DFT results

compound & case & method & remark & oxygen-17 quadrupolar coupling C_Q [MHz] \\
\hline
a-InGaZnO4 (low density, 5.53 g/cc) & O atom (bonded to 3 In and 1 Zn at 1.95 to 2.46 Å), undefected host, quenched structure no. 1 & HSE06 on r²SCAN geometries & such values missed their lab check; a learned potential made the glass & 2.71 \\